Task: estimate the r2SCAN+D3(BJ) result for LiSbS2 in Pnma.
Answer: enthalpy of formation -0.86 eV/atom

Q: What does HSE06 give for the tantalum tungsten titanium carbide TaWTi<sub>2</sub>C<sub>4</sub> in #12?
A: The enthalpy of formation is -0.72 eV/atom.

Task: estimate the PBEsol result for Pb<sub>2</sub>AlGaSn<sub>2</sub>H<sub>2</sub> in #156.
Answer: enthalpy of formation 0.15 eV/atom

Task: estimate the r2SCAN result for MgAg2TeSe4 in Imma.
Answer: enthalpy of formation -0.39 eV/atom

Task: estimate the vdW-DF-C09 result for CuSn<sub>2</sub> intermetallic in #225.
Answer: enthalpy of formation 0.06 eV/atom

Q: What does r2SCAN give for the beryllium cadmium mercury sulfide Be<sub>6</sub>CdHgS<sub>8</sub> in #216?
A: The enthalpy of formation is -0.94 eV/atom.

Q: What does mBEEF give for CsWSO<sub>6</sub> in #149 (remark: doubtful: it includes the strain energy of another functional's geometry)?
A: The enthalpy of formation is -1.62 eV/atom.

Task: estimate the r2SCAN result for the calcium yttrium iron oxide Ca<sub>2</sub>YFe<sub>3</sub>O<sub>8</sub> in #123.
Answer: enthalpy of formation -2.46 eV/atom

Task: estimate the HSE06 result for BaAgIn<sub>6</sub> intermetallic in #123 (remark: doubtful: it includes the strain energy of another functional's geometry).
Answer: enthalpy of formation -0.31 eV/atom

Q: What does PBEsol give for TaCo<sub>2</sub>Pd intermetallic in #59?
A: The enthalpy of formation is -0.22 eV/atom.

Task: estimate the PBEsol+D3(BJ) result for Ca<sub>3</sub>PSb in #59 (remark: doubtful: it includes the strain energy of another functional's geometry).
Answer: enthalpy of formation -1.12 eV/atom

Task: estimate the rev-vdW-DF2 result for the tungsten zirconium telluride WZrTe<sub>4</sub> in #35.
Answer: enthalpy of formation -0.35 eV/atom

Q: What does WC give for the indium titanium nitride In<sub>2</sub>TiN<sub>3</sub> in #65 (remark: doubtful: it includes the strain energy of another functional's geometry)?
A: The enthalpy of formation is -0.46 eV/atom.

Task: estimate the r2SCAN+rVV10 result for C<sub>7</sub>H<sub>4</sub>Br<sub>2</sub>O in #11.
Answer: enthalpy of formation -0.08 eV/atom

Task: estimate the MS1 result for the tungsten tin selenide WSn<sub>3</sub>Se<sub>8</sub> in #156 (remark: doubtful: it includes the strain energy of another functional's geometry).
Answer: enthalpy of formation -0.22 eV/atom

Task: estimate the r2SCAN result for MnNi2InN in P4/mmm (remark: doubtful).
Answer: enthalpy of formation -0.23 eV/atom